Computed values

formula & space group & method & remark & highest phonon wavenumber at q = 0 (without LO–TO splitting) [cm-1] \\
\hline
ordered Na$_{0.75}$Li$_{0.25}$S & P-3m1, #164 & LDA & without LO-TO splitting & 429 \\